Calculated properties

formula, symmetry, system, theory, remark, result
gas-phase dissociation ZrCpCl3⁻ → ZrCl3⁻ + Cp, -, -, ωB97M-V//ωB97X-D3(BJ), not checked against measurements; a ground state's spin is unsure, ΔE_diss(0 K) 3.98 eV
"H-transfer step from adsorbed CH2CH2OH to the Ru(0001) surface, CH2CH2OH* → CHCH2OH* + H*", -, -, RPBE//rev-vdW-DF2, not checked against measurements, reaction energy at infinite separation of the adsorbed species -0.19 eV
amorphous In-Ga-Zn oxide (In:Ga:Zn = 3:1:2), -, "O atom (bonded to 2 In and 1 Ga; to 1 In, 1 Ga and 2 Zn without the defect; 2.12 Å from the defect) at an O vacancy holding two H (charge +2; as one H on metal and a hydroxyl; the missing O was bonded to 1 In, 1 Ga and 2 Zn; nearest metals Zn at 1.7 Å, Ga at 2.0 Å, Zn at 2.1 Å, In at 3.0 Å and Ga at 3.4 Å)", r2SCAN, such values missed their lab check; a learned potential made the glass; includes a lasting rearrangement of the glass, ¹⁷O quadrupole coupling constant (C_Q) 5.13 MHz; quadrupolar asymmetry parameter η_Q 0.53
zinc-blende GaAs, F-43m, "Ge on Ga's site, charge +1, no free-carrier scattering, 1e20 defects/cm³", PBEsol (partly with r2SCAN force constants) + T-matrix and Boltzmann transport, the same calculation in r2SCAN missed its lab check on dopants that give free carriers; the defect's scattering is probably a little low, "thermal conductivity (lattice part, 200 K) 54.8 W/m·K; thermal conductivity (lattice part, 400 K) 24.6 W/m·K; thermal conductivity (lattice part, 600 K) 15.3 W/m·K"
pristine Mo(110), -, "reaction MoO2Cl2 → MoO2Cl* + Cl* at a full inhibitor layer of butyl(dimethylamino)dimethylsilane (bound by SiMe2(nBu)(NMe2) → SiC8H20N* + ½ H2; 2.0 per nm²), lateral cell area 1.54 nm², under 10 Pa of gas", transition-state theory on optB88-vdW//r2SCAN+rVV10, "not checked against measurements; an upper limit; the adsorbed precursor is ionized, so this holds only at about one per cell; the inhibitors move aside, over an unknown barrier; with estimated vibrations", "log10(r_net / s⁻¹) per site at 250 °C, competing reactions neglected 4.2; log10(r_net / s⁻¹) per site at 400 °C, competing reactions neglected 4.2; log10(r_net / s⁻¹) per site at 550 °C, competing reactions neglected 4.1"
gas-phase dissociation ScH(NHMe)2⁻ → Sc(NHMe)2⁻ + H, -, -, ωB97M-V//ωB97X-D3(BJ), not checked against measurements, ΔE_diss(0 K) 2.75 eV
CaCu5-type Pt5Sr, -, relaxed using the r2SCAN functional, HSE06 + Boltzmann transport with a constant mean free path, the same calculation in r2SCAN missed its lab check; the mean Hall coefficient's sign depends on the scattering that is assumed, ordinary low-field Hall coefficient R_H for B ∥ a at 295 K (negative for electrons) -2.58 ×10⁻¹⁰ m³/C; ordinary part of the weak-field Hall coefficient at 295 K for H//c (R_H < 0 if electron-like) -0.279 ×10⁻¹⁰ m³/C; directional mean of the ordinary Hall coefficient for ω_cτ ≪ 1 at 295 K (R_H < 0 for electrons) -1.81 ×10⁻¹⁰ m³/C
surface reaction CHCHC(ads) → CHCC(ads) + H(ads) on C49-TiSi2(021) with Si termination (lattice parameters a < c < b), -, -, rev-vdW-DF2, a much lower path may exist, "breaking C-H bond distance at the TS 1.34 Å; ν‡ (magnitude of the imaginary frequency, fixed slab) 373 cm⁻¹; net Bader charge of the adsorbate at the transition state -2.33 e; change in forward activation energy on including zero-point energy -0.18 eV"